Relaxed structures from a DFT study of an ordered monolayer of the alcohol C8H18O (R-OH → RO* + H*, R = octyl, H* on a surface anion) on bare rutile SnO2(110)

They can include metastable forms, forms that only their symmetry keeps from distorting, and reference structures, such as a clean host or a free molecule. Many lattices were held, and may come from another functional. Learned potentials proposed many of the starting structures, and made any amorphous part.

A slab (16 C, 36 H, 50 O and 24 Sn atoms), relaxed in rev-vdW-DF2 with the first 36 atoms held:
126
Lattice="7.8635 5.4987 0 -3.8451 5.4987 0 0 0 42" pbc="T T F"
O 0.697 4.582 1
O 3.318 6.415 1
O 5.939 8.248 1
Sn -0.614 3.666 2.164
Sn 2.007 5.498 2.164
Sn 4.628 7.331 2.164
O 0.594 1.937 2.285
O 3.216 3.77 2.285
O -1.823 5.394 2.286
O 5.837 5.603 2.285
O 0.799 7.226 2.286
O 3.42 9.059 2.286
Sn 2.619 1.833 2.57
Sn 5.24 3.666 2.57
Sn 7.861 5.499 2.57
O 0.697 4.582 3.616
O 3.318 6.415 3.616
O 5.939 8.248 3.616
O 2.619 1.833 4.556
O 5.24 3.666 4.556
O 7.861 5.499 4.556
Sn 0.696 4.582 5.634
Sn 3.317 6.415 5.634
Sn 5.939 8.248 5.634
O 0.139 2.589 5.745
O 2.76 4.421 5.745
O -1.367 4.743 5.744
O 5.381 6.254 5.745
O 1.254 6.576 5.744
O 3.875 8.409 5.744
Sn 1.308 0.917 5.898
Sn 3.929 2.749 5.898
Sn 6.551 4.582 5.898
O 2.619 1.833 7.166
O 5.24 3.666 7.166
O 7.861 5.499 7.166
O 3.349 6.37 7.745
O -1.865 2.725 7.777
O 0.698 4.518 7.776
Sn 2.006 5.46 9.045
Sn 4.664 7.321 9.044
O 0.841 7.15 9.088
O 3.478 8.994 9.086
Sn -0.597 3.641 9.163
O 3.202 3.796 9.239
O -1.777 5.327 9.173
O 5.816 5.625 9.241
Sn 1.426 9.121 9.247
O 0.583 1.953 9.274
Sn -1.197 7.301 9.264
Sn 4.033 10.961 9.265
O 3.269 6.488 10.338
O 0.694 4.63 10.474
O 5.895 8.26 10.479
O -1.073 7.191 11.332
O 1.549 8.952 11.279
O 4.088 10.806 11.333
O 0.195 2.514 12.337
O 2.851 4.407 12.341
Sn 3.336 6.383 12.323
O 5.351 6.163 12.387
Sn 0.77 4.483 12.579
Sn -2.482 6.332 12.603
Sn 6.008 8.143 12.585
Sn 0.171 8.221 12.694
Sn 2.701 9.988 12.707
O -1.304 4.652 12.784
O 1.339 6.483 12.799
O 3.934 8.294 12.816
O -0.056 0.106 13.973
O 2.542 1.911 13.978
O 5.215 3.691 13.982
H -0.607 0.953 14.334
H 1.961 2.723 14.341
O -1.449 2.133 14.549
O 1.172 3.978 14.553
H 2.722 5.388 14.811
H 4.389 7.552 15.09
C 1.923 4.869 15.392
H 0.353 6.339 15.371
C 5.382 7.317 15.513
H 5.412 6.226 15.718
H -1.66 4.465 15.857
H 2.436 7.54 15.952
H 2.461 4.24 16.125
C 1.054 5.893 16.097
H 4.461 9.836 16.112
C -2.423 4.124 16.581
C 1.889 6.996 16.745
H 4.145 2.942 16.842
C 5.58 8.118 16.789
H 0.437 5.378 16.855
H -1.681 6.792 16.975
H 0.42 1.119 17.14
H -1.29 2.384 17.21
H 2.421 9.666 17.345
H 2.648 6.548 17.416
H 4.832 7.768 17.525
C 1.051 8.003 17.527
C -2.468 6.43 17.664
C -2.305 4.925 17.877
H 0.469 3.449 18.047
C 1.884 9.123 18.148
H 2.221 3.585 18.19
H 4.157 5.102 18.317
H 0.488 7.479 18.322
H -1.326 4.727 18.355
H -3.068 4.573 18.599
C 1.317 3.248 18.727
H 2.666 8.679 18.795
H 6.346 6.217 18.888
C 1.412 1.741 18.961
C 4.906 4.613 18.971
H -1.504 7.009 19.519
H 0.581 1.417 19.616
H 4.326 4.062 19.737
C 5.752 5.686 19.654
H 1.124 5.145 19.801
H 4.19 7.203 19.799
C 1.152 4.062 20.008
H 6.485 5.197 20.323
C 4.92 6.692 20.449
H 0.216 3.796 20.529
H 1.985 3.878 20.707
H 5.551 7.467 20.913
H 4.353 6.193 21.251

A slab (16 C, 36 H, 50 O and 24 Sn atoms), relaxed in rev-vdW-DF2 with the first 36 atoms held:
126
Lattice="7.8635 5.4987 0 -3.8451 5.4987 0 0 0 42" pbc="T T F"
O 0.697 4.582 1
O 3.318 6.415 1
O 5.939 8.248 1
Sn -0.614 3.666 2.164
Sn 2.007 5.498 2.164
Sn 4.628 7.331 2.164
O 0.594 1.937 2.285
O 3.216 3.77 2.285
O -1.823 5.394 2.286
O 5.837 5.603 2.285
O 0.799 7.226 2.286
O 3.42 9.059 2.286
Sn 2.619 1.833 2.57
Sn 5.24 3.666 2.57
Sn 7.861 5.499 2.57
O 0.697 4.582 3.616
O 3.318 6.415 3.616
O 5.939 8.248 3.616
O 2.619 1.833 4.556
O 5.24 3.666 4.556
O 7.861 5.499 4.556
Sn 0.696 4.582 5.634
Sn 3.317 6.415 5.634
Sn 5.939 8.248 5.634
O 0.139 2.589 5.745
O 2.76 4.421 5.745
O -1.367 4.743 5.744
O 5.381 6.254 5.745
O 1.254 6.576 5.744
O 3.875 8.409 5.744
Sn 1.308 0.917 5.898
Sn 3.929 2.749 5.898
Sn 6.551 4.582 5.898
O 2.619 1.833 7.166
O 5.24 3.666 7.166
O 7.861 5.499 7.166
O 3.29 6.455 7.744
O -1.924 2.809 7.776
O 0.64 4.601 7.776
Sn 1.976 5.503 9.043
Sn 4.635 7.361 9.044
O 3.163 3.83 9.092
O 5.799 5.673 9.088
O 0.553 1.998 9.176
Sn -0.627 3.684 9.161
Sn 5.216 3.701 9.248
O 0.822 7.198 9.235
O 3.439 9.028 9.236
Sn 2.606 1.864 9.267
O -1.807 5.373 9.273
Sn 7.838 5.521 9.265
O 3.37 6.34 10.337
O 0.745 4.558 10.473
O 5.944 8.193 10.475
O 2.555 2.015 11.342
O 5.105 3.864 11.278
O 7.713 5.629 11.335
O -1.419 4.805 12.316
Sn 3.297 6.433 12.321
O 1.276 6.658 12.355
O 3.786 8.403 12.38
Sn 1.266 0.983 12.602
Sn 0.634 4.681 12.574
Sn 5.873 8.332 12.579
Sn 3.948 2.835 12.709
Sn 6.474 4.6 12.699
O 0.089 2.665 12.793
O 2.711 4.524 12.792
O 5.304 6.334 12.783
O -3.746 5.399 13.979
O -1.176 7.243 14
O 1.421 9.144 13.989
H -3.158 4.602 14.34
H -0.622 6.464 14.413
O 0.335 5.235 14.524
O 5.524 8.822 14.558
H 4.577 6.979 14.967
H 0.829 3.384 15.349
H 2.859 4.911 15.3
C 4.737 7.972 15.429
C 0.786 4.45 15.639
H 3.742 8.438 15.576
H -0.508 1.804 15.854
C 2.154 4.888 16.152
H 0.02 4.535 16.432
H 6.439 5.893 16.388
H 2.095 5.918 16.556
H 4.768 4.264 16.713
C 6.712 6.928 16.669
H 2.648 2.891 16.776
C 5.45 7.784 16.756
H -2.28 6.418 17.141
H -2.163 3.284 17.155
C 2.696 3.913 17.2
H 4.735 7.329 17.468
C 4.139 4.193 17.622
H -3.221 5.027 17.696
C -0.367 1.425 17.98
C -2.949 6.068 17.953
H 0.84 7.641 18.001
H 2.039 3.911 18.093
H 4.198 5.176 18.128
H -0.088 2.464 18.239
H 2.941 9.046 18.174
H -0.226 5.664 18.516
C 0.854 8.608 18.542
H 6.839 6.573 18.8
H -1.147 4.229 18.976
C 2.272 8.881 19.041
C -0.913 5.263 19.285
C -2.2 6.086 19.286
H 2.868 6.821 19.312
H 4.027 2.982 19.413
H 1.881 1.635 19.557
H 6.128 4.328 19.618
H 4.947 8.257 19.683
C 2.833 7.753 19.909
H -2.872 5.711 20.082
C 4.217 8.056 20.483
H 0.725 4.654 20.604
C -0.211 5.234 20.641
H 2.129 7.55 20.736
H 0.04 6.253 20.979
H 4.601 7.215 21.082
H 4.187 8.945 21.134
H -0.858 4.778 21.409

A slab (48 O and 24 Sn atoms), relaxed in rev-vdW-DF2 with the first 36 atoms held:
72
Lattice="7.8635 5.4987 0 -3.8451 5.4987 0 0 0 42" pbc="T T F"
O 0.697 4.582 1
O 3.318 6.415 1
O 5.939 8.248 1
Sn -0.614 3.666 2.164
Sn 2.007 5.498 2.164
Sn 4.628 7.331 2.164
O 0.594 1.937 2.285
O 3.216 3.77 2.285
O -1.823 5.394 2.286
O 5.837 5.603 2.285
O 0.799 7.226 2.286
O 3.42 9.059 2.286
Sn 2.619 1.833 2.57
Sn 5.24 3.666 2.57
Sn 7.861 5.499 2.57
O 0.697 4.582 3.616
O 3.318 6.415 3.616
O 5.939 8.248 3.616
O 2.619 1.833 4.556
O 5.24 3.666 4.556
O 7.861 5.499 4.556
Sn 0.696 4.582 5.634
Sn 3.317 6.415 5.634
Sn 5.939 8.248 5.634
O 0.139 2.589 5.745
O 2.76 4.421 5.745
O -1.367 4.743 5.744
O 5.381 6.254 5.745
O 1.254 6.576 5.744
O 3.875 8.409 5.744
Sn 1.308 0.917 5.898
Sn 3.929 2.749 5.898
Sn 6.551 4.582 5.898
O 2.619 1.833 7.166
O 5.24 3.666 7.166
O 7.861 5.499 7.166
O -1.904 2.721 7.745
O 0.716 4.554 7.745
O 3.339 6.385 7.745
Sn -0.604 3.653 9.029
Sn 2.016 5.486 9.027
Sn 4.638 7.319 9.027
O -1.776 5.328 9.133
O 0.846 7.162 9.131
O 3.465 8.994 9.132
O 0.565 1.98 9.229
O 3.185 3.813 9.23
O 5.807 5.647 9.23
Sn -1.211 7.311 9.295
Sn 1.41 9.145 9.295
Sn 4.031 10.977 9.295
O 0.677 4.613 10.391
O 3.299 6.444 10.39
O 5.918 8.277 10.391
O -1.156 7.234 11.345
O 1.465 9.065 11.344
O 4.084 10.9 11.345
Sn 0.715 4.558 12.396
Sn 3.331 6.398 12.396
Sn 5.958 8.222 12.396
O 0.132 2.602 12.57
O 2.752 4.44 12.584
O 5.368 6.269 12.586
O -1.3 4.648 12.817
Sn -2.515 6.385 12.814
O 1.318 6.484 12.817
Sn 0.105 8.22 12.816
O 3.942 8.318 12.818
Sn 2.727 10.052 12.816
O -0.036 0.052 14.007
O 2.584 1.881 14.008
O 5.213 3.706 14.009

A slab (8 C, 18 H, 33 O and 16 Sn atoms), relaxed in rev-vdW-DF2 with the first 24 atoms held:
75
Lattice="-6.4663 3.6658 0 -5.2423 -3.6658 0 0 0 42" pbc="T T F"
O -7.167 -0.917 1
O -4.546 0.916 1
Sn -5.856 0 2.164
Sn -3.235 1.833 2.164
O -4.648 -1.729 2.285
O -9.686 -0.105 2.286
O -2.027 0.104 2.285
O -7.065 1.728 2.286
Sn -2.623 -1.833 2.57
Sn -0.002 0 2.57
O -7.167 -0.917 3.616
O -4.546 0.916 3.616
O -2.624 -1.833 4.556
O -0.003 0 4.556
Sn -7.167 -0.917 5.634
Sn -4.546 0.916 5.634
O -5.103 -1.077 5.745
O -9.231 -0.756 5.744
O -2.482 0.756 5.745
O -6.61 1.077 5.744
Sn -3.934 -2.749 5.898
Sn -1.313 -0.916 5.898
O -2.623 -1.833 7.166
O -0.002 0 7.166
O -7.136 -0.963 7.763
O -4.525 0.887 7.765
O -9.635 -0.17 9.123
Sn -5.829 -0.011 9.077
O -7.022 1.658 9.122
Sn -3.234 1.803 9.079
O -4.661 -1.698 9.246
O -2.05 0.128 9.247
Sn -6.447 3.636 9.249
Sn -9.068 1.801 9.28
O -7.202 -0.864 10.374
O -4.569 0.948 10.486
O -6.349 3.498 11.278
O -8.995 1.693 11.363
O -5.097 -1.142 12.43
Sn -7.119 -0.982 12.364
O -2.417 0.731 12.41
Sn -4.502 0.855 12.619
Sn -10.39 0.834 12.694
Sn -7.706 2.707 12.689
O -9.108 -0.813 12.806
O -6.597 0.942 12.805
O -6.447 3.627 13.946
O -2.699 -1.723 14.022
H -3.226 -0.963 14.455
O -4.202 0.408 14.586
H -4.471 2.379 15.246
H -1.739 0.733 15.514
C -4.472 1.351 15.648
H -7.152 -1.198 15.835
H -5.49 1.159 16.042
H -4.655 -3.219 16.235
C -7.241 -2.205 16.302
H -4.602 -1.461 16.29
H -8.613 0.432 16.755
C -3.438 1.231 16.761
C -4.771 -2.357 16.916
H -8.58 2.181 16.886
H -3.516 0.235 17.232
C -6.211 -2.329 17.431
C -8.743 1.26 17.475
H -3.713 1.962 17.546
C -3.71 -2.423 18.015
H -1.17 0.41 18.001
H -6.339 -1.495 18.147
H -6.665 1.19 18.17
H -10.328 0.325 18.617
C -7.689 1.164 18.578
H -3.843 -1.578 18.719
H -7.799 0.229 19.152
H -7.786 1.999 19.291

A slab (8 C, 18 H, 33 O and 16 Sn atoms), relaxed in rev-vdW-DF2 with the first 24 atoms held:
75
Lattice="5.2423 3.6658 0 -3.8451 5.4987 0 0 0 42" pbc="T T F"
O 0.697 4.582 1
O 3.318 6.415 1
Sn -0.614 3.666 2.164
Sn 2.007 5.498 2.164
O 0.594 1.937 2.285
O 3.216 3.77 2.285
O -1.823 5.394 2.286
O 0.799 7.226 2.286
Sn 2.619 1.833 2.57
Sn 5.24 3.666 2.57
O 0.697 4.582 3.616
O 3.318 6.415 3.616
O 2.619 1.833 4.556
O 5.24 3.666 4.556
Sn 0.696 4.582 5.634
Sn 3.317 6.415 5.634
O 0.139 2.589 5.745
O 2.76 4.421 5.745
O -1.367 4.743 5.744
O 1.254 6.576 5.744
Sn 1.308 0.917 5.898
Sn 3.93 2.749 5.898
O 2.619 1.833 7.166
O 5.24 3.666 7.166
O 0.669 4.625 7.759
O 3.293 6.449 7.762
O 0.564 2.011 9.119
Sn -0.613 3.692 9.069
O 3.158 3.826 9.125
Sn 1.983 5.508 9.074
Sn -0.026 0.036 9.247
O -1.802 5.364 9.243
O 0.82 7.199 9.246
Sn 2.604 1.855 9.287
O -1.875 2.685 10.375
O 0.712 4.558 10.464
O -0.125 0.186 11.276
O 2.533 1.952 11.377
Sn -1.934 2.771 12.371
O -1.438 4.748 12.405
O 1.284 6.65 12.384
Sn 0.632 4.679 12.571
Sn 1.235 0.939 12.708
Sn 3.939 2.825 12.69
O 0.075 2.675 12.791
O 2.702 4.508 12.773
O -1.148 7.232 14.025
O 1.407 9.14 13.969
H -0.599 6.455 14.433
O 0.277 5.105 14.552
H 2.761 6.175 14.935
H 1.754 3.826 15.295
C 1.236 4.762 15.57
C 2.244 5.865 15.873
H 0.885 7.555 15.894
H -1.982 4.754 15.982
H 0.653 4.556 16.488
H 3.044 5.436 16.506
C 1.648 7.096 16.547
H -0.021 0.685 16.746
C -2.55 4.489 16.894
H 2.249 1.657 17.03
C -3.175 5.747 17.493
H 1.127 6.774 17.47
H -1.82 4.062 17.61
C 1.689 1.304 17.918
H 0.296 2.951 17.951
H 2.654 3.914 18.194
H -3.792 5.465 18.368
C 1.048 2.5 18.624
H -1.406 6.343 18.592
C 2.063 3.558 19.054
H 0.486 2.142 19.506
H 1.575 4.433 19.514
H 2.774 3.147 19.789
